Calculations on AlGaTeSSe [Pc] with B1WC yield a computed VBM–CBM gap of 2.87 eV. With HLE17, we obtain for V2Sn3Se10 [P-3m1] a density of states N(E) averaged over approximately E<sub>F</sub> ± 0.4 eV of 0.428 states/eV per atom, a spin polarisation near the Fermi level of 71.61 % and a largest on-site spin moment of 2.186 μ_B. With SCAN+rVV10, we obtain for Ti2PtNiSi2 [R3m] an E<sub>f</sub> of -1.01 eV per atom. With PET-MAD-S 1.6+D3(BJ) (machine-learned potential), we obtain for In<sub>3</sub>LiP<sub>2</sub>Te<sub>2</sub> [P-4m2, No. 115] a volume of 28.4 A^3/atom. With PET-OMat-S (machine-learned potential), we obtain for HgS<sub>2</sub>TeZn<sub>2</sub> [I-4m2, No. 119] a volume of 25.4 A^3/atom. Calculations on Sc2S2Te [Immm] with DFT (PBEsol) yield an electron band mass of 0.51 m0. Calculations on Ba2MgN6Ge6O6 [R-3] with SevenNet-l3i5 (machine-learned potential) yield a volume of 16.1 A^3/atom. Calculations on BaKP [F-43m, No. 216] (under biaxial strain of +2.4% in the (110) plane) with DFT (PBEsol) yield an electron band mass of 0.25 m0. Calculations on Mn2AlB2 MAB phase [Cmmm] (-2% uniaxial strain along [001]) with r2SCAN meta-GGA yield a net magnetization of 0.18 μB per atom. Calculations on Cd<sub>3</sub>S<sub>2</sub>Te [Cm, No. 8] (under biaxial strain of +3% in the (001) plane) with r2SCAN meta-GGA yield a hole eff. mass (directional harmonic avg.) of 0.321 m0, a strain energy of 12.78 meV/atom and an average of the two in-plane principal stresses (tension taken as positive) of 2.490 GPa. Calculations on GaInMgSe<sub>4</sub> [R3m, No. 160] with DFT (PBEsol) yield an E<sub>f</sub> of -0.65 eV per atom. Calculations on Ca<sub>6</sub>Si<sub>5</sub>SnSr<sub>6</sub> [P-6, No. 174] ((0001)-plane biaxial strain: +1.5%, cell clamped out of plane) with vdW-DF3-opt2 yield a strain energy of 3.600 meV/atom and an average of the two in-plane principal stresses (tension taken as positive) of 1.244 GPa. Calculations on SrPtTeO6 [P312] with N12 yield a low-frequency dielectric constant of 8.9. Calculations on FePtP6 [C2/m] with DFT (PBEsol) yield a volume of 15.2 A^3/atom. Calculations on La4AuAg2In [R-3m] with PET-MAD-S 1.6 (machine-learned potential) yield a volume of 28.0 A^3/atom. Calculations on Fe<sub>5</sub>Ir [Cmmm, No. 65] (external pressure of 7.5 GPa) with DFT (PBEsol) yield a volume of 11.4 A^3/atom. With r2SCAN meta-GGA, we obtain for AuBaP<sub>2</sub>Rh [I-4m2, No. 119] a single-crystal elastic constant C33 of 90.99 GPa, a single-crystal elastic constant C44 of 22.42 GPa, a ν (Hill average) of 0.349, a v<sub>L</sub> (polycrystal) of 3.608 km s⁻¹, a transverse elastic wave velocity in the polycrystal of 1.738 km s⁻¹ and a Debye temperature Θ<sub>D</sub> from the average sound velocity of 209.5 K. With HSE06@PBE, we obtain for W4SeTe7 [Pm] a computed VBM–CBM gap of 1.18 eV. With PET-OMat-S (machine-learned potential), we obtain for Al<sub>6</sub>MgSc [P4/mmm, No. 123] a volume of 17.5 A^3/atom. Calculations on AlBiInP [P3m1, No. 156] with DFT (PBEsol) yield an isotropic shear modulus μ (Hill approximation) of 23.99 GPa, an isotropic Young's modulus in the Voigt–Reuss–Hill (VRH) scheme of 62.43 GPa, a single-crystal elastic constant C11 of 87.29 GPa, a single-crystal elastic constant C12 of 39.89 GPa, a single-crystal elastic constant C13 of 26.97 GPa and a single-crystal elastic constant C33 of 109.0 GPa. Calculations on Mo<sub>2</sub>S<sub>2</sub>Se<sub>4</sub>Ti [P3m1, No. 156] with rev-vdW-DF2 yield an E<sub>f</sub> of -0.89 eV per atom. With HSE06+D3(BJ), we obtain for BrClFGeH<sub>3</sub> [Pnma, No. 62] a computed smallest valence-to-conduction band gap at the same k-point of 3.947 eV and a hole eff. mass (directional harmonic avg.) of 2.562 m0. With MACE-MPA-0 (machine-learned potential), we obtain for Al<sub>10</sub>TiW [P312, No. 149] (under biaxial strain of +1% in the (0001) plane) a volume of 15.6 A^3/atom. With DFT-LDA, we obtain for SnGe12Pb3 [Pm] an E<sub>f</sub> of 0.11 eV per atom.